Computed values

Ca2NBr [R-3m] | GGA-PBEsol | min. optical phonon freq. at Γ (imag. as negative) 96.91 cm-1 | lattice thermal conductivity (κxx + κyy + κzz)/3 at room temperature 4.992 W m-1 K-1 | lattice thermal conductivity perpendicular to the c axis at room temperature 5.847 W m-1 K-1 | c-axis lattice thermal conductivity at room temperature 3.281 W m-1 K-1 | orientation-averaged phonon thermal conductivity at room temperature for isotopically pure material 5.056 W m-1 K-1
K2SeSO5 [P1, no. 1] | HSE | min. optical phonon freq. at Γ (imag. as negative) 53.48 cm-1